Within r2SCAN meta-GGA, CaRh₄P₃ (P4/mmm) is found to have a reflectance (450 nm) of 45 %, a reflectance (550 nm) of 55 %, a reflectance (633 nm) of 52 % and a reflectance (650 nm) of 53 %.
Ba₁₂PdAu₆ (R3̄) was studied in r2SCAN meta-GGA, where its nearest neighbours (Ba–Pd) equals 3.13 Å and its nearest neighbours (Ba–Au) equals 3.22 Å.
Within r2SCAN meta-GGA, Au₄Zn₈Ga (Pmm2) is found to have an interband ε2 (0.5 eV) of 130, an interband ε2 (0.75 eV) of 79, an interband ε2 (1 eV) of 48, an interband ε2 (1.25 eV) of 33, an interband ε2 (1.5 eV) of 23 and an interband ε2 (2 eV) of 20.
Within r2SCAN+U+rVV10, Ra₂NiCl₆ (Fm3̄m) is found to have an electrons per atom (filled shells, Ni 3d) of 8.3, a band centre from the valence band top (filled shells, Ni 3d) of -3.02 eV, an electrons per atom (filled shells, Cl 3p) of 5.7 and a band centre from the valence band top (filled shells, Cl 3p) of -2.11 eV.
Within r2SCAN meta-GGA, Ni₄PdPt (F4̄3m) is found to have a states at Fermi level with spin-orbit coupling of 1.40 per eV per atom.
Mo4MnSiB2 (I4/mcm) was studied in r2SCAN meta-GGA, where its mean Bader basin volume (Mo) equals 13.9 Å³, its mean Bader basin volume (Mn) equals 9.6 Å³, its mean Bader basin volume (Si) equals 14.0 Å³ and its mean Bader basin volume (B) equals 8.8 Å³.
AgMn(IO3)4 (P-1) was studied in r2SCAN+rVV10, where its electron mass (at 21° from the normal to the ab plane) equals 30 m_e.
Within r2SCAN meta-GGA, La2Y3Ag3 (Immm) is found to have a reflectance (450 nm) of 51 %, a reflectance (550 nm) of 60 %, a reflectance (633 nm) of 65 % and a reflectance (650 nm) of 65 %.
Within r2SCAN+U, Sr6YFe(BO3)6 (R-3) is found to have an electron density of states mass of 23 m_e, an effective density of conduction states at 300 K of 2.8e+21 per cm³, a distance to the next conduction band of its spin of 0.00 eV, a distance to the conduction bottom of the other spin of 2.84 eV, a hole mass of 11 m_e and a hole density of states mass of 9.3 m_e.
Sr2Pt3ZnSn4 (P-4m2) was studied in r2SCAN meta-GGA, where its electrons per atom (filled shells, Pt 5d) equals 9.2, its band centre from the Fermi level (filled shells, Pt 5d) equals -3.42 eV, its electrons per atom (filled shells, Zn 3d) equals 10, its band centre from the Fermi level (filled shells, Zn 3d) equals -7.58 eV, its electrons per atom (filled shells, Sn 5s) equals 1.5 and its band centre from the Fermi level (filled shells, Sn 5s) equals -7.70 eV.
Within r2SCAN+rVV10, C7H12AgBrN2O7S (P-1) is found to have an electrons per atom (filled shells, Ag 4d) of 9.8, a band centre from the valence band top (filled shells, Ag 4d) of -1.78 eV, an electrons per atom (filled shells, C 2p) of 2.5, a band centre from the valence band top (filled shells, C 2p) of -5.50 eV, an electrons per atom (filled shells, O 2p) of 4.8 and a band centre from the valence band top (filled shells, O 2p) of -4.26 eV.
Within r2SCAN shifted to the HSE06 gap, Li₃Mn₂TaS₆ (C2/m) is found to have a calculated onset above band gap of 0.24 eV, an onset of direct absorption at 10 per μm of 1.77 eV, a direct absorption at 589 nm of 27 per μm and an efficiency of an ideal solar cell 0.5 μm thick by direct absorption of 28.1 %.